DFT results

## orthorhombic titanium oxide sulfate [Pnma, #62]
HSE06 results
theoretical band gap Eg: 3.77 eV

## rhombohedral NaSbTe2 [R-3m, #166], V_Te[0]
r2SCAN+rVV10 results
change in net magnetic moment per vacancy: 0.00 Bohr magnetons